| Compound | Symmetry | Method | Minimum optical phonon frequency ω_min at the Γ point (imaginary modes negative) [cm^-1] |
|---|---|---|---|
| PtPdSi4 | P4/mmm | DFT-PBEsol | 83.18 |